DFT results

the reconstructed C54 TiSi₂(001) slab with 7.7 O per nm² adsorbed (surface unit cell of 1.57 nm²) was studied in r2SCAN+rVV10 (remark: a rebuilt layer, which a real surface needn't reach; from a provisional projection), where its mean ICOHP of the intact back bonds to Si, Ti before the modification (surface Si bonded to 1 O of the added atoms) equals -3.07 eV and its mean ICOHP of the intact back bonds to Si, Ti after the modification (surface Si bonded to 1 O of the added atoms) equals -2.26 eV.